| Formula | Symmetry | System | Method | Remark | Result |
|---|---|---|---|---|---|
| ZrNb2C2 (zirconium niobium carbide) | - | (100)-oriented slab, roughly 10 angstroms thick, using the ordered phase's crystallographic axes | HISS | - | electronic density of states near the Fermi level (within about 0.2 eV) 0.290 states/eV per atom |
| Au3In5Sb (gold indium antimonide) | Imm2 | - | PBEsol | - | electronic density of states near the Fermi level (within about 0.2 eV) 0.318 states/eV per atom |
| Y2RuNi | Fm-3m | (110) surface, 9.5 Å film | HSEsol | doubtful | electronic density of states near the Fermi level (within about 0.2 eV) 0.561 states/eV per atom |
| Mo4NbSSe9 | Cm | nanosheet, 2-layer stack | rVV10 | - | electronic density of states near the Fermi level (within about 0.2 eV) 0.414 states/eV per atom |
| InV4C2Sb | P-6m2 | - | PBEsol | - | electronic density of states near the Fermi level (within about 0.2 eV) 0.768 states/eV per atom; G_VRH 77.45 GPa; Young's modulus E in the Hill approximation 197.4 GPa; c11 227.6 GPa; c12 62.48 GPa; c13 123.2 GPa |
| intermetallic Y4Au3Zn | P4/mmm | - | vdW-DF-cx | - | electronic density of states near the Fermi level (within about 0.2 eV) 0.625 states/eV per atom |
| Pd8SbSe2 | C2/m | (100) surface, slab thickness = 7.0 Å | r²SCAN+SOC | - | electronic density of states near the Fermi level (within about 0.2 eV) 0.382 states/eV per atom |
| OsO2Cl2 | I4/mmm | nanosheet, 3-layer stack | r²SCAN+D3(BJ)-ATM | doubtful | electronic density of states near the Fermi level (within about 0.2 eV) 0.580 states/eV per atom; spin polarization near EF -44.32 %; max. atomic spin moment ms 0.425 Bohr magnetons |